1. Bi3SbO2S4 (Cm): r2SCAN effective mass of electrons 0.42 mₑ
2. MgBe5NiO8 (Immm): PBEsol effective mass of electrons 0.86 mₑ